[PBEsol ΔSCF on r2SCAN geometries] TiN(001)/a-HfO₂/TiN(001) stack, Ti atom (bonded to 4 N at 1.98 to 2.13 Å; 3.5 Å from the defect's centre; in the electrode's outer plane) at Al on N's site (2.6 Å into the amorphous HfO2 from the electrode's outer plane) in a stack (remark: atoms' shifts narrowly missed their lab check; one small model of the interface; the stack has a lower, rebuilt form; includes a wider rearrangement of the stack; atoms move off their sites): Ti 2p core-level shift relative to the same atom in the defect-free structure = -0.72 eV, initial-state term of ΔEB(Ti 2p) relative to the same atom in the defect-free model = -0.84 eV, ΔEB^final(Ti 2p), screening term only, vs. the same atom without the defect = 0.12 eV
[HSE06 ΔSCF on r2SCAN geometries] anatase TiO₂ (I4₁/amd), F_{O}-Al_{Ti} associate, charge 0, atom: Ti with 5 O at 1.83 to 1.98 Å and 1 F at 2.09 Å, 2.1 Å from the defect (remark: such values missed their lab check, which had only other elements): Ti 2p core-electron binding energy shift (ΔCEBE) relative to the pristine lattice = 0.03 eV